Compound; Symmetry; Functional; Heat of formation [eV per atom]
rhombohedral Hf2CN; R-3m; GGA-PBEsol; -1.50
AgHg2AsO4; Pbam; r²SCAN; -0.83
rhombohedral BaCS3; R3m; r2SCAN+rVV10; -0.90
Li2IrGe; F-43m; r²SCAN; -0.46
orthorhombic BaMg2S3; Cmc2_1; r²SCAN; -1.85
Hf2AlGe2; P-3m1; r²SCAN; -0.17
cubic spinel zinc orthogermanate; -; r²SCAN; -1.71
LiTe2; P-3m1; r2SCAN+rVV10; -0.27
trigonal MgAs2O6; P-31m; r2SCAN+rVV10; -1.84
LaMgCuP2; P3m1; r²SCAN; -1.06
Ca2TiGeO6; R-3; GGA-PBEsol; -2.81
ScTiB4; P6/mmm; r²SCAN; -1.01
rhombohedral Li2IBr; R-3m; r2SCAN+D4; -1.54
triclinic Li3TmCuO4; P-1; GGA-PBEsol; -2.00
Rb2SeBr4; P4/mmm; r2SCAN+rVV10; -1.21
BaRh3Cd2; P6/mmm; r²SCAN; -0.15